{"compound": "the aqueous reaction HF + B(NH2)2(NHB(OH)2) → B(NH2)3 + BF(OH)2", "system": "undissociated molecules at 1 mol/L in pure water, no explicit solvent", "method": "LC-ωPBE-D3(BJ)/SMD//B3LYP-D4", "remark": "ωB97M-V favors borates' fluorination far too much, to judge by measurements; the continuum hydrates HF too weakly", "ΔG at 25 °C [kJ/mol]": -49.8}
{"compound": "solution-phase reaction HCl + Ge(OH)3(NHGeH3) → GeH3(NH2) + GeCl(OH)3 (solvent: water)", "system": "in pure water, 1 M undissociated molecules, continuum solvation only", "method": "r2SCAN-D4/SMD//B3LYP-D4", "remark": "checked against only a few measurements", "ΔG at 25 °C [kJ/mol]": -46.5}
{"compound": "solution-phase reaction HF + SiHF3 → SiF4 + H2 (solvent: water)", "system": "in pure water, 1 M undissociated molecules, continuum solvation only", "method": "PBE0-D3(BJ)/SMD//B3LYP-D4", "remark": "checked against only a few measurements; the continuum hydrates HF too weakly", "ΔG at 25 °C [kJ/mol]": -89.9}
{"compound": "the aqueous reaction H2O + Si(OH)3(OB(OH)2) → B(OH)3 + Si(OH)4", "system": "undissociated molecules at 1 mol/L in pure water, no explicit solvent", "method": "PBE0-D3(BJ)/SMD//B3LYP-D4", "remark": "checked against only a few measurements", "ΔG at 25 °C [kJ/mol]": -11.5}
{"compound": "formation of B(OH)2(NH2) and Si(OH)4 from NH3 and Si(OH)3(OB(OH)2) in an aqueous medium", "system": "in pure water, 1 M undissociated molecules, continuum solvation only", "method": "ωB97M-V/SMD//B3LYP-D4", "remark": "checked against only a few measurements", "ΔG at 25 °C [kJ/mol]": 17.4, "reaction energy (electronic, no ZPE or thermal corrections) [kJ/mol]": 24.4}
{"compound": "solution-phase reaction H2O + Si(SiH3)(OSiH3)3 → Si(OH)(OSiH3)3 + SiH4 (solvent: water)", "system": "in pure water, 1 M undissociated molecules, continuum solvation only", "method": "ωB97M-V/C-PCM//B3LYP-D4", "remark": "checked against only a few measurements", "ΔG at 25 °C [kJ/mol]": -129.7}
{"compound": "aqueous reaction CH3COOH + Si(OH)3(OSiF(OH)2) → SiF(OH)2(OC(O)(CH3)) + Si(OH)4", "system": "in pure water, 1 M undissociated molecules, continuum solvation only", "method": "PBE0-D3(BJ)/SMD//B3LYP-D4", "remark": "checked against only a few measurements", "ΔG at 25 °C [kJ/mol]": 31.5}
{"compound": "solution-phase reaction Si(OH)2(OSiH3)(CH2CH2CH2NH2) + H2O → Si(OH)3(CH2CH2CH2NH2) + SiH3(OH) (solvent: water)", "system": "in pure water, 1 M undissociated molecules, continuum solvation only", "method": "DLPNO-CCSD(T)/CBS//B3LYP-D4 plus ωB97M-V/SMD solvation", "remark": "checked against only a few measurements", "ΔG at 25 °C [kJ/mol]": 10.7}
{"compound": "solution-phase reaction NH2OH + SiH2(GeH3)2 → SiH2(GeH3)(ONH2) + GeH4 (solvent: water)", "system": "in pure water, 1 M undissociated molecules, continuum solvation only", "method": "DLPNO-CCSD(T)/CBS//B3LYP-D4 plus ωB97M-V/SMD solvation", "remark": "checked against only a few measurements", "ΔG at 25 °C [kJ/mol]": -47.1}
{"compound": "solution-phase reaction H2O + Ge(OH)3(NH2) → NH3 + Ge(OH)4 (solvent: water)", "system": "in pure water, 1 M undissociated molecules, continuum solvation only", "method": "ωB97M-V/C-PCM//B3LYP-D4", "remark": "checked against only a few measurements", "ΔG at 25 °C [kJ/mol]": -26.4}
{"compound": "formation of W(O)2F(OH) and W(O)2(OH)2 from HF and W(O)2(OH)(OW(O)2(OH)) in an aqueous medium", "system": "in pure water, 1 M undissociated molecules, continuum solvation only", "method": "DLPNO-CCSD(T)/CBS//B3LYP-D4 plus ωB97M-V/SMD solvation", "remark": "checked against only a few measurements; the continuum hydrates HF too weakly", "ΔG at 25 °C [kJ/mol]": 1.3}
{"compound": "solution-phase reaction Si(NH2)3(NHSiH3) + H2O → SiH3(NH2) + Si(OH)(NH2)3 (solvent: water)", "system": "in pure water, 1 M undissociated molecules, continuum solvation only", "method": "DLPNO-CCSD(T)/CBS//B3LYP-D4 plus ωB97M-V/SMD solvation", "remark": "checked against only a few measurements", "ΔG at 25 °C [kJ/mol]": -38.2}
{"compound": "solution-phase reaction SiF(NH2)2(NHSiH3) + H2O2 → SiH3(NH2) + SiF(NH2)2(OOH) (solvent: water)", "system": "in pure water, 1 M undissociated molecules, continuum solvation only", "method": "PBE0-D3(BJ)/SMD//B3LYP-D4", "remark": "checked against only a few measurements", "ΔG at 25 °C [kJ/mol]": -13.3}
{"compound": "aqueous reaction Si(NH2)3(NHSi(OH)3) + H3PO4 → Si(NH2)3(OP(O)(OH)2) + Si(OH)3(NH2)", "system": "in pure water, 1 M undissociated molecules, continuum solvation only", "method": "LC-ωPBE-D3(BJ)/SMD//B3LYP-D4", "remark": "checked against only a few measurements", "ΔG at 25 °C [kJ/mol]": -76.5}
{"compound": "the aqueous reaction Si(OH)3(CH3) + H3PO4 → CH4 + Si(OH)3(OP(O)(OH)2)", "system": "undissociated molecules at 1 mol/L in pure water, no explicit solvent", "method": "DLPNO-CCSD(T)/CBS//B3LYP-D4 plus ωB97M-V/SMD solvation", "remark": "checked against only a few measurements", "ΔG at 25 °C [kJ/mol]": -94.4}
{"compound": "solution-phase reaction CH3C(O)OOH + SiH(OH)(GeH3)2 → CH3COOH + SiH(OH)(GeH3)(OGeH3) (solvent: water)", "system": "in pure water, 1 M undissociated molecules, continuum solvation only", "method": "PBE0-D3(BJ)/SMD//B3LYP-D4", "remark": "checked against only a few measurements", "ΔG at 25 °C [kJ/mol]": -434.3}
{"compound": "the aqueous reaction HCl + Zn(OH)(OGa(OH)2(H2O))(H2O)2 → GaCl(OH)2(H2O) + Zn(OH)2(H2O)2", "system": "undissociated molecules at 1 mol/L in pure water, no explicit solvent", "method": "LC-ωPBE-D3(BJ)/SMD//B3LYP-D4", "remark": "checked against only a few measurements", "ΔG at 25 °C [kJ/mol]": 3.9}
{"compound": "the aqueous reaction HF + H16O2Si10 (SMILES O[Si]1(O)[SiH]2[SiH2][SiH]3[SiH2][SiH]([SiH2]2)[SiH2][SiH]1[SiH2]3) → H17FO2Si10 (SMILES O[Si](O)(F)[SiH]1[SiH2][SiH]2[SiH2][SiH2][SiH2][SiH]([SiH2]2)[SiH2]1)", "system": "undissociated molecules at 1 mol/L in pure water, no explicit solvent", "method": "ωB97M-V/SMD//B3LYP-D4", "remark": "checked against only a few measurements; the continuum hydrates HF too weakly", "ΔG at 25 °C [kJ/mol]": -111.2, "reaction energy (electronic, no ZPE or thermal corrections) [kJ/mol]": -145.4}
{"compound": "solution-phase reaction H2O2 + Ge(SiH3)4 → H2O + Ge(SiH3)3(OSiH3) (solvent: water)", "system": "in pure water, 1 M undissociated molecules, continuum solvation only", "method": "LC-ωPBE-D3(BJ)/SMD//B3LYP-D4", "remark": "checked against only a few measurements", "ΔG at 25 °C [kJ/mol]": -391.3}
{"compound": "the aqueous reaction HF + Te(GeH3)(GeH2OH) → TeH(GeH3) + GeH2F(OH)", "system": "undissociated molecules at 1 mol/L in pure water, no explicit solvent", "method": "ωB97M-V/SMD//B3LYP-D4", "remark": "checked against only a few measurements; the continuum hydrates HF too weakly", "ΔG at 25 °C [kJ/mol]": -14.3, "reaction energy (electronic, no ZPE or thermal corrections) [kJ/mol]": 1.2}
{"compound": "aqueous reaction H10N6Si4 (SMILES N1[SiH]2N[SiH]3N[SiH]1N[SiH](N2)N3) + H3PO4 → H13N6O4PSi4 (SMILES N[SiH]1N[SiH]2N[SiH](N1)N[SiH](OP(=O)(O)O)N2)", "system": "in pure water, 1 M undissociated molecules, continuum solvation only", "method": "DLPNO-CCSD(T)/CBS//B3LYP-D4 plus ωB97M-V/SMD solvation", "remark": "checked against only a few measurements", "ΔG at 25 °C [kJ/mol]": -131.8}
{"compound": "the aqueous reaction SiF(SiH3)3 + H2O → SiF(OH)(SiH3)2 + SiH4", "system": "undissociated molecules at 1 mol/L in pure water, no explicit solvent", "method": "r2SCAN-D4/SMD//B3LYP-D4", "remark": "checked against only a few measurements", "ΔG at 25 °C [kJ/mol]": -94.0}
{"compound": "solution-phase reaction Si(OH)(NH2)2(NHSiH3) + H2O → SiH3(NH2) + Si(OH)2(NH2)2 (solvent: water)", "system": "in pure water, 1 M undissociated molecules, continuum solvation only", "method": "r2SCAN-D4/SMD//B3LYP-D4", "remark": "checked against only a few measurements", "ΔG at 25 °C [kJ/mol]": -42.0}
{"compound": "aqueous reaction H3PO4 + Zn(OH)(OZn(OH)(H2O)2)(H2O)2 → Zn(OH)(OP(O)(OH)2)(H2O)2 + Zn(OH)2(H2O)2", "system": "in pure water, 1 M undissociated molecules, continuum solvation only", "method": "DLPNO-CCSD(T)/CBS//B3LYP-D4 plus ωB97M-V/SMD solvation", "remark": "checked against only a few measurements", "ΔG at 25 °C [kJ/mol]": -26.8}
{"compound": "aqueous reaction H2O + Si(OH)2(NHSiH3)(OP(O)(OH)2) → SiH3(NH2) + Si(OH)3(OP(O)(OH)2)", "system": "in pure water, 1 M undissociated molecules, continuum solvation only", "method": "ωB97M-V/C-PCM//B3LYP-D4", "remark": "checked against only a few measurements", "ΔG at 25 °C [kJ/mol]": -39.6}
{"compound": "the aqueous reaction CH3C(O)OOH + Ge(SiH3)2(OSiH3)2 → CH3COOH + Ge(SiH3)(OSiH3)3", "system": "undissociated molecules at 1 mol/L in pure water, no explicit solvent", "method": "ωB97M-V/C-PCM//B3LYP-D4", "remark": "checked against only a few measurements", "ΔG at 25 °C [kJ/mol]": -459.3}
{"compound": "solution-phase reaction H2O + GeHF(SiH3)2 → H2 + GeF(OH)(SiH3)2 (solvent: water)", "system": "in pure water, 1 M undissociated molecules, continuum solvation only", "method": "ωB97M-V/SMD//B3LYP-D4", "remark": "checked against only a few measurements", "ΔG at 25 °C [kJ/mol]": -14.7, "reaction energy (electronic, no ZPE or thermal corrections) [kJ/mol]": -3.2}
{"compound": "solution-phase reaction H2O2 + Si(OH)(OSiH3)3 → H2O + Si(OOH)(OSiH3)3 (solvent: water)", "system": "in pure water, 1 M undissociated molecules, continuum solvation only", "method": "ωB97M-V/C-PCM//B3LYP-D4", "remark": "checked against only a few measurements", "ΔG at 25 °C [kJ/mol]": 23.7}
{"compound": "the aqueous reaction HCl + In(OH)2(SbH2)(H2O) → InCl(OH)2(H2O) + SbH3", "system": "undissociated molecules at 1 mol/L in pure water, no explicit solvent", "method": "DLPNO-CCSD(T)/CBS//B3LYP-D4 plus ωB97M-V/SMD solvation", "remark": "checked against only a few measurements", "ΔG at 25 °C [kJ/mol]": -35.0}
{"compound": "reaction Si(NH2)2(OSiH3)(NHSiH3) + H3PO4 → SiH3(NH2) + Si(NH2)2(OSiH3)(OP(O)(OH)2) in water", "system": "in pure water, 1 M undissociated molecules, continuum solvation only", "method": "LC-ωPBE-D3(BJ)/SMD//B3LYP-D4", "remark": "checked against only a few measurements", "ΔG at 25 °C [kJ/mol]": -60.3}
{"compound": "solution-phase reaction Si(NH2)3(NHSiH3) + H2O → NH3 + Si(OH)(NH2)2(NHSiH3) (solvent: water)", "system": "in pure water, 1 M undissociated molecules, continuum solvation only", "method": "LC-ωPBE-D3(BJ)/SMD//B3LYP-D4", "remark": "checked against only a few measurements", "ΔG at 25 °C [kJ/mol]": -47.8}
{"compound": "the aqueous reaction Br2 + In(OH)2(AsH2)(H2O) → AsH2Br + InBr(OH)2(H2O)", "system": "undissociated molecules at 1 mol/L in pure water, no explicit solvent", "method": "ωB97M-V/SMD//B3LYP-D4", "remark": "checked against only a few measurements", "ΔG at 25 °C [kJ/mol]": -207.6, "reaction energy (electronic, no ZPE or thermal corrections) [kJ/mol]": -205.4}